A two-dimensional (2D) nanosheet of HfRe2S3Se3 was studied in DFT-HSE06 (remark: doubtful), where its CBM depth below vacuum equals 4.7 eV. Within DFT-r2SCAN, a two-dimensional (2D) nanosheet of AlGa5S3Se3 (remark: doubtful) is found to have a CBM depth below vacuum of 3.8 eV.